First-principles data

Cs2PbPuSe4 [P2/m] / r²SCAN+rVV10 / shortest Pu–Se distance: 2.81 Å / shortest Pb–Se distance: 3.06 Å / shortest Cs–Se distance: 3.51 Å
Ga3Fe2Sr [Cmcm] / r2SCAN / logarithmic derivative of the magnetic moment with respect to volume: 0.74 / bulk modulus B: 75.6 GPa
BaSe2S [Cc] / r²SCAN+rVV10 / effective mass of holes at 11° to the a-axis: 0.53 mₑ / hole effective mass along the b axis: 0.88 mₑ / effective mass of holes at 11° to the ab-plane normal: 2.3 mₑ
CoZnF6 [R-3] / GW (G₀W₀@r²SCAN) / calculated Eg (direct): 2.75 eV / calculated band gap including spin-orbit coupling: 2.64 eV / VBM quasiparticle weight Z: 0.65 / CBM quasiparticle weight Z: 0.63
IrNiNb6 [Pm-3] / r2SCAN / Nb 4d orbital occupancy per atom: 4.2 / niobium 4d band centre (filled states only, Fermi level at zero): -2.27 eV / Ni 3d orbital occupancy per atom: 8.7 / nickel 3d band centre (filled states only, Fermi level at zero): -2.11 eV / Ir 5d orbital occupancy per atom: 7.8 / iridium 5d band centre (filled states only, Fermi level at zero): -3.62 eV
PuAgCs2I6 [C2/m] / r²SCAN+rVV10 / energy above the hull (EAH): 0.0 meV/atom / atomization energy per atom: 3.09 eV/atom / crystal density: 5.37 g/cm³ / E_form (SOC): -1.355 eV/atom
TlIrMgH6 [P312] / r2SCAN / energy separation between the two highest valence bands: 0.56 eV
AuFe2Sc5 [I4/mcm] / r2SCAN / Sc 3d projected DOS at the Fermi level (states/eV per Sc atom): 0.68 / Fe 3d projected DOS at the Fermi level (states/eV per Fe atom): 0.41 / Au 5d projected DOS at the Fermi level (states/eV per Au atom): 0.036
InSc [P4/mmm] / r2SCAN / σ_abs/V for a small spherical nanoparticle in water at λ = 400–700 nm: 15 μm²/μm³ / σ_abs/V for a small spherical nanoparticle in water at λ = 700–1350 nm: 7.4 μm²/μm³
CrPdO4 [C2/c] / r²SCAN shifted to the HSE06 gap / refractive index along the b axis at 589 nm: 2.39 / n(589 nm) at 30° from the a axis: 3.24 / refractive index at 589 nm at 30° to the c axis: 3.32
Hf6CN [P-31c] / r2SCAN / density of states at the Fermi level: 0.68 per eV per atom
HfMgLa2O6 [R-3] / r2SCAN / average Bader volume of La: 18.3 Å³ / average Bader volume of Mg: 4.5 Å³ / average Bader volume of Hf: 9.5 Å³ / average Bader volume of O: 13.4 Å³
CrSbO4 [I4_1md] / r²SCAN+U / electron effective mass for density of states calculations: 0.39 mₑ / effective conduction band density of states (300 K): 6e+18 per cm³ / energy offset of the next same-spin conduction band: 1.57 eV / effective mass of holes: 3.0 mₑ / hole DOS mass mdh: 3.1 mₑ / Nv at room temperature: 1.3e+20 per cm³
Ni9CaSr2 [R-3m] / r2SCAN / stiffness coefficient c11: 153 GPa / stiffness coefficient c12: 81.1 GPa / stiffness coefficient c13: 69.1 GPa / stiffness coefficient c33: 172 GPa / stiffness coefficient c44: 46.4 GPa / stiffness coefficient c14: 8.6 GPa
PbN3Br [Pnma] / r2SCAN / bulk/shear modulus ratio: 1.78 / speed of longitudinal sound waves: 2.93 km s⁻¹ / sound velocity vT (shear mode): 1.66 km s⁻¹ / vm: 1.84 km s⁻¹ / Debye temperature θD: 205 K / minimum lattice contribution to the thermal conductivity: 0.49 W m-1 K-1
RbYMnSe3 [Cmcm] / r²SCAN+rVV10 / shortest Mn–Se distance: 2.48 Å / shortest Y–Se distance: 2.87 Å / shortest Rb–Se distance: 3.44 Å
tetragonal CuBa2Tl2O6 / r2SCAN / modulus of rigidity: 41.3 GPa / elastic modulus: 106 GPa / Poisson's ratio (μ): 0.29 / crystal density: 7.95 g/cm³ / bulk modulus B: 82.7 GPa / Ranganathan–Ostoja-Starzewski anisotropy index: 0.04; vs experiment: density = 8.06 g/cm³
SnZnGe2O6 [C2/c] / r2SCAN / energy separation between the two highest valence bands: 0.38 eV
Na2KAsO4 [Pmn2_1] / r2SCAN / energy separation between the two highest valence bands: 0.00 eV
AlAu11La [C2/m] / r2SCAN / mean net atomic charge of La from Bader analysis: 1.82 e / mean net atomic charge of Au from Bader analysis: -0.35 e / mean net atomic charge of Al from Bader analysis: 1.97 e
Cr3V3C [Fd-3m] / r2SCAN / shortest V–C distance: 2.04 Å / first-neighbor distance r(Cr–Cr): 2.35 Å
Sn5RhBa [P4/mmm] / r2SCAN / density of states at the Fermi level: 0.27 per eV per atom
Bi2Pd3Sr [C2/m] / r2SCAN / Im ε_inter at ħω = 3 eV: 11 / Im ε_inter at ħω = 5 eV: 6.6
double perovskite IrPr2NaO6 / r2SCAN / largest sphere-integrated spin magnetic moment (4f moments omitted): 0.83 μ_B / energy change from the most favourable altermagnetic order to the most favourable competing order: -12 meV per magnetic atom